According to BLYP, SnPbGe₇Si [Cm] has a density of states within about 0.4 eV of the Fermi energy of 0.135 states/eV per atom. At the DFT-LDA level, Mo₂RuIr₅Al₄ [I4/mmm] (under uniaxial strain of +0.8% in the [100] direction) shows a density of states within about 0.4 eV of the Fermi energy of 0.328 states/eV per atom. According to optPBE-vdW, Sc₂BiTe [C2/m] has a density of states within about 0.4 eV of the Fermi energy of 0.664 states/eV per atom. According to HSE, Ca₂PtBi₃ [R32] has a density of states within about 0.4 eV of the Fermi energy of 0.359 states/eV per atom and a highest Gamma-point phonon wavenumber of the calculated cell of 187.6 cm^-1. At the HSE level, W3Mo3Al2C4 [P3m1] shows a density of states within about 0.4 eV of the Fermi energy of 0.593 states/eV per atom. According to HSE, PdNi₂AuSn₂ [Cmmm] has a density of states within about 0.4 eV of the Fermi energy of 0.335 states/eV per atom. According to GGA-PBEsol, In₅GaP₂Bi₄ [C2] has a density of states within about 0.4 eV of the Fermi energy of 0.118 states/eV per atom, a G_Hill of 17.66 GPa, a Young's modulus (Voigt–Reuss–Hill average) of 46.70 GPa, a VRH Poisson's ratio of 0.322, a polycrystalline longitudinal sound velocity of 3.181 km s⁻¹ and a vt (polycrystal) of 1.629 km s⁻¹. According to SCAN+rVV10, Pd₈SnGe [C2/m] has a density of states within about 0.4 eV of the Fermi energy of 0.459 states/eV per atom. At the HSE level, bcc tantalum shows a density of states within about 0.4 eV of the Fermi energy of 1.121 states/eV per atom. At the r²SCAN+D3(BJ)-ATM level, CaMgScAg₃ [I4/mmm] shows a density of states within about 0.4 eV of the Fermi energy of 0.539 states/eV per atom and a mixing enthalpy with respect to P4/mmm Ca₂ScAg₃ and P4/mmm Mg₂ScAg₃ of 15.13 meV atom⁻¹. At the HSE level, In₃Cr₂NiO₆ [C2/m] (remark: not the ground state) shows a density of states within about 0.4 eV of the Fermi energy of 0.238 states/eV per atom, a spin polarization near the Fermi level of 75.89 % and a max. atomic spin moment ms of 2.593 Bohr magnetons. At the rSCAN level, ScZrN2 [C2/m] shows a density of states within about 0.4 eV of the Fermi energy of 0.219 states/eV per atom.